Simulation summary

Q: What does PBEsol+SOC give for Ta3V3SiGe2 (P-62m, #189) (remark: doubtful: it includes the strain energy of another functional's geometry)?
A: The excess enthalpy over a mechanical mixture of P-62m TaVGe and P-62m TaVSi is -11.89 meV/atom.